Simulation summary

We ran DFT (PBEsol) on a slab cut parallel to the (0001) plane of Ca<sub>3</sub>Mg<sub>4</sub>Y<sub>2</sub> (≈10-Å-thick layer with the outermost Ca substituted by Ba, indices in the ordered crystal's lattice basis) and found that its mean distance to the nearest neighbour is 3.304 Å, its height between the outermost atoms is 9.660 Å and its distance from a replaced site to the nearest atom of the rest of the film is 3.587 Å.
When Hf<sub>2</sub>MoSi<sub>2</sub>Ta(010) surface (space group Pmc2<sub>1</sub>, No. 26) (16.5 Å thick film) is calculated with DFT (PBEsol), the density of states within about 0.2 eV of the Fermi level is 0.477 states/eV per atom.
We ran vdW-DF-cx on a slab cut parallel to the (10-10) plane of AuMg<sub>3</sub>Pd<sub>2</sub>Sc<sub>3</sub> (≈12-Å-thick layer with the outermost Mg substituted by Ca, indices in the ordered crystal's lattice basis) and found that its work function is 2.25 eV.
We ran optB86b-vdW on O<sub>4</sub>PtSn (space group C2/m, No. 12) (remark: doubtful: it includes the strain energy of another functional's geometry) and found that its formation energy is -1.15 eV per atom.
When Ta<sub>5</sub>Ti(010) surface (space group P2<sub>1</sub>/m, No. 11) (9.2 Å thick film) is calculated with HISS, the density of states within about 0.2 eV of the Fermi level is 1.011 states/eV per atom.
When CaNi<sub>4</sub>Sn<sub>6</sub> (space group I-42m, No. 121) is calculated with DFT (r2SCAN), the lattice constant a is 6.746 Å, the lattice constant c is 9.412 Å, the density is 7.653 g/cm³, the mean distance to the nearest neighbour is 2.592 Å and the shortest distance between two atoms is 2.506 Å.
We ran SG4 on a neutral ruthenium-site vacancy (V<sub>Ru</sub>) in AlRu<sub>2</sub>W (space group Fm-3m, No. 225) (32-atom simulation cell) and found that its density of states within about 0.4 eV of the Fermi level is 0.886 states/eV per atom.
When the (001) surface of La2NiS (space group Cmcm) (4.1 Å film) is calculated with DFT (r2SCAN) (remark: doubtful), the density of states within about 0.2 eV of the Fermi level is 0.811 states/eV per atom.
We ran rev-vdW-DF2 on an ultrathin sheet of AuBrGaI<sub>3</sub> (space group P1, No. 1) (2 layers thick) (remark: doubtful) and found that its electron affinity is 4.68 eV.
We ran DFT (r2SCAN) on Co<sub>4</sub>Mn (space group I4/m, No. 87) and found that its magnetic moment is 2.14 μB per atom.
We ran HISS on BiCl<sub>6</sub>CsMn(11-20) surface (space group P312, No. 149) (6.8 Å thick film) and found that its largest spin moment on one atom is 4.503 μB.
We ran DFT (r2SCAN) on an arsenic-for-oxygen substitution (As<sub>O</sub>) (next to 4 Al) in calcium titanate-type magnesium aluminium oxide (on 1 of 40 sublattice sites) and found that its substitution energy is 11.12 eV.